First-principles data

Compound & Symmetry & Functional & Calculated minimum direct energy gap [eV] \\
\hline
BiAlO3 & C2/m & r2SCAN & 1.824 \\